First-principles data

Q: What does TM give for In3NAsSb (P3m1)?
A: The density of states within about 0.2 eV of the Fermi level is 0.171 states/eV per atom.

Q: What does PET-OMAD-S (machine-learned potential) give for indium gallium aluminum antimonide (InGa3AlSb5) (R3m, No. 160)?
A: The formation energy is -0.1 eV/atom.